Simulation summary

| Compound | Symmetry | System | Method | Remark | Result |
|---|---|---|---|---|---|
| quartz (O2Si) | P3221 | substitutional vanadium impurity at the Si site, charge 0, spin 1/2, about C2 symmetry, nucleus: Si with 4 O at 1.61 to 1.62 Å, 3.18 Å from the atom with the most spin, mean of 2 alike | HSE | the isotropic part lacks core polarization | ²⁹Si HFC A_xx (principal value of smallest magnitude) -1.30 MHz; intermediate-magnitude principal value of the ²⁹Si hyperfine tensor -1.84 MHz; largest-magnitude principal value of the ²⁹Si hyperfine tensor -3.85 MHz |
| amorphous InGaZnO4 generated with a cooling rate of 3 K/ps | - | O atom (of a hydroxyl; neighbours Ga at 1.90 Å (which has 4 O), Ga at 2.03 Å (5 O); H at 0.978 Å; 0.98 Å from the defect) at interstitial H (charge +1; as a hydroxyl; nearest metals Ga at 2.3 Å, Ga at 2.4 Å, In at 2.6 Å, Ga at 3.0 Å and Ga at 3.0 Å) | r²SCAN | such values missed their lab check; a learned potential made the glass | ¹⁷O quadrupolar coupling constant C_Q 5.44 MHz; asymmetry η_Q of the quadrupole coupling tensor 0.71 |